DFT results

At the r2SCAN+rVV10 level, the reaction Hf(NMe2)4 → C8H23HfN4* + H* (by C-H scission; Hf(NMe2)4 = tetrakis(dimethylamido)hafnium) at a full inhibitor layer of butylamine (bound by BuNH2 → C4H10N* + ½ H2; 2.5 per nm²) on bare Ru(0001) (1.57 nm² cell) shows a QTAIM charge of the reacting Ru atom at the transition state of 0.06 e, a QTAIM charge of the reacting C atom at the transition state of 0.18 e and a QTAIM charge of the reacting H atom at the transition state of -0.06 e.